GaSb, Zr migration by the interstitial mechanism, zinc-blende, charge +1, unpaired electrons: 3 | HSE06 (remark: If the spin changes on the way, to 1 unpaired electrons, the barrier in r2SCAN could be as low as 1.47 eV) | 3D migration barrier 2.01 eV